Calculated properties

Mo2TiTe6 (space group C2/m), on the lattice of Zr2TiTe6; rVV10; calculated energy gap: 0.00 eV
CSi9 (space group I-4); PET-OMAD-S (machine-learned potential); GH: 65.30 GPa; isotropic Young's modulus in the Voigt–Reuss–Hill (VRH) scheme: 162.2 GPa; elastic stiffness constant C11: 176.8 GPa; elastic stiffness constant C12: 63.72 GPa; elastic stiffness constant C13: 71.84 GPa; elastic stiffness constant C33: 173.8 GPa
AuInTe2 (space group P1), +1.6% biaxial strain in the (001) plane; DFT (r2SCAN); maximum first-shell bond length around indium: 2.980 Å; strain perpendicular to the (001) plane: -1.258 %
Ca4P2ClI (space group R-3m, no. 166); hybrid DFT (HSE06); calculated Eg (direct): 2.750 eV; harmonic mean of the directional hole effective masses: 0.706 m₀; GH: 21.57 GPa; isotropic Young's modulus in the Voigt–Reuss–Hill (VRH) scheme: 53.95 GPa; elastic stiffness constant C11: 77.18 GPa; elastic stiffness constant C12: 23.44 GPa
Cd3TiRh4 (space group P4/mmm); DFT (PBEsol); lowest ω_opt(Γ) (< 0 if imaginary): 63.75 cm-1
Mg2Pb2PAs3 (space group C2, no. 5); optB86b-vdW; ΔEf: -0.12 eV/atom
Zr6AlSn (space group P4/mmm, no. 123); optB88-vdW; V/N: 21.5 Å^3/atom
K2NiF4-type Ca2SiO4 (space group I4/mmm), +2% biaxial strain in the (100) plane; BEEF-vdW; calculated energy gap: 4.43 eV